We ran BEEF-vdW on In substituting for Be in Be2Zn2STe3 (P-4m2) (1 in 8) and found that its energy of substitution is 0.90 eV.
When the point defect Pb$_\text{Al}$ in Co$_2$Al$_2$Si (P$\bar{3}$m1) (1 in 12) is calculated with optB86b-vdW (remark: doubtful: it includes the strain energy of another functional's geometry), the energy of substitution is 2.11 eV.
When the point defect Br$_\text{Te}$ in AgInSeTe (R3m) (1 in 7) is calculated with HSE, the energy of substitution is -0.70 eV.
We ran GGA-PBEsol on the point defect Lu$_\text{Y}$ (13-fold site) in Y$_4$Rh$_3$Au (P4/mmm) (1 in 16) and found that its energy of substitution is -0.10 eV.
When the point defect As$_\text{P}$ (7-fold site) in Na$_6$WP$_4$ (P6$_3$mc) (1 in 16) is calculated with HSE (remark: doubtful: it includes the strain energy of another functional's geometry), the energy of substitution is 0.01 eV.
We ran PET-OMat-S (machine-learned potential) on the point defect Se$_\text{S}$ in NaCl-type PuS (1 in 16) and found that its energy of substitution is 0.60 eV.
We ran optB88-vdW on the point defect Si$_\text{Ge}$ in GeSb$_2$Te$_4$ (R3m) (1 in 4) (remark: doubtful: it includes the strain energy of another functional's geometry) and found that its energy of substitution is 0.57 eV.
When the point defect Nb$_\text{Sb}$ (3-fold site) in Sb$_2$AsS$_2$ (C2/m) (1 in 12) is calculated with GGA-PBEsol (remark: doubtful: it includes the strain energy of another functional's geometry), the energy of substitution is 0.45 eV.
We ran r²SCAN on the point defect Bi$_\text{Si}$ in Pt$_5$PbSi (P4/mmm) (1 in 4) and found that its energy of substitution is 3.63 eV.
We ran MACE-MPA-0 (machine-learned potential) on the point defect Nb$_\text{Sc}$ (14-fold site) in Mg$_5$Sc$_3$ (Cmmm) (1 in 12) and found that its energy of substitution is 1.13 eV.
When the point defect As$_\text{S}$ in Ag$_2$CdSnS$_2$Se$_2$ (Fmm2) (1 in 8) is calculated with GGA-PBEsol, the energy of substitution is 1.34 eV.
When the point defect Ni$_\text{Si}$ (4-fold site) in ScPt$_2$Si$_2$ (P4/nmm) (1 in 16) is calculated with r2SCAN+rVV10 (remark: doubtful), the energy of substitution is 0.62 eV.